Simulation summary

According to rev-vdW-DF2, the band of the rock of CH3 bonded to Si (mixed with the rock of CH3 bonded to Si and W; the higher in wavenumber of 2 such; one mode per cell) at the reacting site after the step SiMe3(NMe2) → SiMe3* + NMe2* on bare W(110) surface (1.1 nm² cell) (remark: not checked against measurements; the product may have lower forms) has an infrared intensity (per cell, field normal to the surface) of 0.0 km/mol.
At the r2SCAN-D4/SMD//B3LYP-D4 level, oxidation of the Ge-H bond of Ge(SiH₃)₃-H (SiGe cluster model) by H₂O₂(aq) with NH₃(aq) (3 further explicit waters, etchant at 1 mol/L, its parts already together, one-step oxidation) (remark: this method missed its lab check) shows a Gibbs energy of the reactant complex relative to the separated reactants (25 °C) of 29.5 kJ/mol, a Gibbs energy of the transition state relative to the separated reactants (Ge-O forms, H-O forms, Ge-H breaks, O-O breaks and H transfer, 25 °C) of 88.1 kJ/mol and a Gibbs energy of the product complex relative to the separated reactants (25 °C) of -317.8 kJ/mol.
At the PBEsol ΔSCF on r2SCAN+rVV10 geometries level, an F atom (bonded to 3 Ru of the surface; one of 3 alike) of reacted ClF3 (split into Cl (on Ru) and 3 × F (on Ru)) on pristine Ru(0001) (coverage 0.99 per nm²) (remark: not checked against measurements; other products may be lower) shows a core-level F 1s binding-energy shift (relative to F bonded to Cl in gaseous ClF3, a mean over 3 such atoms, after adding the adsorbate-free surface's work function) of -4.66 eV.
According to PW6B95-D3(BJ)//ωB97X-D3(BJ), the gas-phase reaction NiCl₂ + PH₃ → Ni(PH₂)Cl + HCl (remark: the same calculation in ωB97M-V missed its lab check on transition metals' reaction enthalpies) has a reaction enthalpy at 298 K of 85.5 kJ/mol.
According to transition-state theory on rev-vdW-DF2//r2SCAN+rVV10, the etch step (*O)2SiF2 + Cl2(g) → (*O)SiClF2 + *OCl (Cl2 breaking the Si-O back bond; once the site has reacted with 1 HF) on α-cristobalite SiO2(101) with 4.9 F per nm² (1.63 nm² cell) (remark: r2SCAN+rVV10 missed its lab check on barriers; a higher saddle may lie on the way; a lower path may exist) has a log10 of the rate of crossing the barrier in s⁻¹ (from the gas at 1 Torr, per free site, 25 °C) of -35.8, a log10 of the rate of crossing the barrier in s⁻¹ (from the gas at 1 Torr, per free site, 250 °C) of -19.6, a log10 of the rate of crossing the barrier in s⁻¹ (from the gas at 1 Torr, per free site, 600 °C) of -10.8, a log10 of the rate constant of crossing the barrier in s⁻¹ (from the adsorbed state, 25 °C) of -29.8 and a log10 of the rate constant of crossing the barrier in s⁻¹ (from the adsorbed state, 250 °C) of -12.2.
At the HSE06 level, a defect pair of a substitutional Cd impurity at the Ga site and a substitutional In impurity at the Ga site (CdGa–InGa) in wurtzite GaN (P6₃mc) (charge +1, spin 1, about C1 symmetry, nucleus: Ga with 4 N at 1.94 Å, 3.9 Å from the atom with the most spin) shows a quadrupole coupling eQVzz/h of ⁶⁹Ga of 9.76 MHz, a field-gradient asymmetry η of 0.51, a net spin on the atom (in its Voronoi cell) of -0.005 electrons, a net s spin on the atom (in its PAW sphere) of -0.005 electrons, a net p spin on the atom (in its PAW sphere) of -0.006 electrons and a net d spin on the atom (in its PAW sphere) of 0.009 electrons.
At the PBEsol on HSE06 geometries level, a defect pair of a substitutional B impurity at the Si site and a substitutional N impurity at the O site (BSi–NO) in zircon-type HfSiO₄ (charge -1, spin 1/2, about Cs symmetry, nucleus: O with 1 Si at 1.62 Å and 2 Hf at 2.11 to 2.25 Å, 2.88 Å from the atom with the most spin, mean of 2 alike) shows an isotropic ¹⁷O hyperfine coupling a of -5.47 MHz, an axial ¹⁷O hyperfine coupling b (A∥ = a + 2b) of -3.24 MHz and a net spin on the atom (in its Voronoi cell) of 0.021 electrons.
According to PBEsol on r2SCAN geometries, Cr in solid solution in Nb₂N (P3̄1m) (rich limits set by the pure elements or spontaneous vacancies, ignoring other compounds) (remark: the same calculation in r2SCAN missed its lab check) has an equilibrium activation energy of diffusion by Nb vacancies, from its most stable site (Nb-rich) of 6.05 eV and an equilibrium activation energy of diffusion by Nb vacancies, from its most stable site (N-rich) of 4.44 eV.
At the transition-state theory on r2SCAN+rVV10 level, the etch step (*N)SiF3 + CF4(g) → *N(CF3) + SiF4(g) (CF4 breaking the last Si-N back bond; once the site has reacted with 2 HF) on amorphous Si₃N₄ surface with 4.3 F/nm² and 4.3 NH/nm² (at the Si that starts bonded to F at 1.57, F at 1.58, F at 1.58 and N at 1.67 Å, whose 1.67 Å bond breaks, 1.16 nm² cell) (remark: this method missed its lab check on barriers; a structure isn't fully relaxed; its edge-sharing tetrahedra may be unusually reactive; one patch of a glass that a learned potential made; one site of one small amorphous model; the surface is metastable, as it has a lower form) shows a log10 of the rate of crossing the barrier in s⁻¹ (from the gas at 1 Torr, per free site, 25 °C) of -52.1, a log10 of the rate of crossing the barrier in s⁻¹ (from the gas at 1 Torr, per free site, 250 °C) of -29.0, a log10 of the rate of crossing the barrier in s⁻¹ (from the gas at 1 Torr, per free site, 600 °C) of -16.5, a log10 of the rate constant of crossing the barrier in s⁻¹ (from the adsorbed state, 25 °C) of -47.8, a log10 of the rate constant of crossing the barrier in s⁻¹ (from the adsorbed state, 250 °C) of -22.5 and a log10 of the rate constant of crossing the barrier in s⁻¹ (from the adsorbed state, 600 °C) of -9.0.
According to transition-state theory on HSE06-D3(BJ)//r2SCAN+rVV10 with a ωB97M-V cluster correction, the etch step (*Ge)2Ge(OH)2 + H2O(g) → (*Ge)Ge(OH)3 + *GeH (H2O breaking the Ge-Ge back bond; once the site has reacted with 1 H2O) on dimerized Ge(100)-(2×1) with one terminal Ge-H bond per dimer atom (1.28 nm² cell) (remark: r2SCAN+rVV10 missed its lab check on barriers) has a log10 of the rate of crossing the barrier in s⁻¹ (from the gas at 1 Torr, per free site, 25 °C) of -17.4, a log10 of the rate of crossing the barrier in s⁻¹ (from the gas at 1 Torr, per free site, 250 °C) of -8.7, a log10 of the rate of crossing the barrier in s⁻¹ (from the gas at 1 Torr, per free site, 600 °C) of -4.0, a log10 of the rate constant of crossing the barrier in s⁻¹ (from the adsorbed state, 25 °C) of -13.5, a log10 of the rate constant of crossing the barrier in s⁻¹ (from the adsorbed state, 250 °C) of -2.1 and a log10 of the rate constant of crossing the barrier in s⁻¹ (from the adsorbed state, 600 °C) of 4.0.
At the PBEsol on rescaled r2SCAN geometries level, a self-supporting film (orientation (110), thickness 4.01 nm) of RuAl (Pm3̄m) (19 atomic layers) (remark: a slightly lower magnetic state may exist) shows a density of states at the Fermi level of 0.835 states/(eV atom).
According to optB88-vdW//rev-vdW-DF2, the reaction CH3OH* + Cl* → CH3O* + HCl* on Mo(321) precovered with 7.2 Cl per nm² (1.11 nm² cell) (remark: the same calculation in rev-vdW-DF2 missed its lab check on clean surfaces' barriers; the barrier may be too high, as the path starts above the reactants' lowest state) has an activation barrier from the separately adsorbed reactants of 1.06 eV and a reverse activation barrier from the separately adsorbed products of 0.26 eV.
According to HSE06, a substitutional Tc impurity at the Ti site (TcTi) in tetragonal SrTiO₃ (charge -1, spin 1, about C2h symmetry, nucleus: O with 1 Ti at 1.86 Å, 1 Tc at 2.02 Å and 4 Sr at 2.75 to 2.80 Å, 2.02 Å from the atom with the most spin, mean of 2 alike) (remark: some of the distortion may be the host's own) has an isotropic ¹⁷O hyperfine coupling a of 0.60 MHz, an axial ¹⁷O hyperfine coupling b (A∥ = a + 2b) of 2.05 MHz, a quadrupole coupling eQVzz/h of ¹⁷O of -2.05 MHz, a field-gradient asymmetry η of 0.08, a net spin on the atom (in its Voronoi cell) of 0.052 electrons and a net p spin on the atom (in its PAW sphere) of 0.026 electrons.
According to r2SCAN + T-matrix and Boltzmann transport, Na on Ga's site in ZnInGaO4 (R3m) (ordered model, charge -2, no free-carrier scattering, 1e20 defects/cm³) (remark: this method missed its lab check on dopants that give free carriers; the real, disordered material conducts heat much less well) has a mean phonon-defect scattering rate from the mass change alone (1.5 THz) of 0.22 ns⁻¹ and a mean phonon-defect scattering rate from the mass change alone (4 THz) of 2.8 ns⁻¹.
According to LAK ΔSCF on r2SCAN geometries, an O atom (neighbours Ga at 1.85 Å (which has 4 O), In at 2.16 Å (5 O), In at 2.24 Å (3 O); 3.08 Å from the defect) at an O vacancy (charge 0; the missing O was bonded to 3 In; nearest metals In at 1.6 Å, In at 2.2 Å, In at 2.6 Å, In at 2.8 Å and Ga at 3.0 Å) in a-InGaO (In:Ga = 3:1) (remark: not checked against measurements; a learned potential made the glass) has a core-level O 1s binding-energy shift (relative to its element's mean in the defect-free film) of 0.18 eV.
At the LAK on r2SCAN geometries level, a Zn atom (bonded to 4 O; 3.75 Å from the defect) at interstitial H (charge -1; as H on metal; nearest metals Zn at 1.7 Å, Zn at 1.8 Å, Zn at 2.8 Å, Zn at 3.1 Å and In at 3.5 Å) in a-InZnO (In:Zn = 1:1) (remark: such values missed their lab check; a learned potential made the glass; usually not the lowest form at this charge) shows a quadrupole coupling C_Q of ⁶⁷Zn of 15.7 MHz.